Calculated properties

Formula, System, Theory, Remark, Result
bare Ru(0001) slab, "reaction Hf(NMe2)4 → C8H23HfN4* + H* (by C-H scission; Hf(NMe2)4 = tetrakis(dimethylamido)hafnium) at a full inhibitor layer of butylamine (bound by BuNH2 → C4H10N* + ½ H2; 2.5 per nm²), less one molecule per cell,, 1.57 nm² of surface per supercell", r²SCAN+rVV10, -, reacting C···H separation at the transition state 1.50 Å; reacting H···Ru separation at the transition state 1.65 Å; reacting C···Ru separation at the transition state 2.26 Å
bare W(110) slab, "reaction Hf(NMe2)4 → C8H23HfN4* + H* (by C-H scission; Hf(NMe2)4 = tetrakis(dimethylamido)hafnium) at a full inhibitor layer of butanal (bound by butanal → C4H7O* + ½ H2; 4.0 per nm²), 1.48 nm² of surface per supercell", r²SCAN+rVV10, an unconfirmed saddle, reacting C···H separation at the transition state 1.70 Å; reacting H···W separation at the transition state 2.01 Å; reacting C···W separation at the transition state 3.65 Å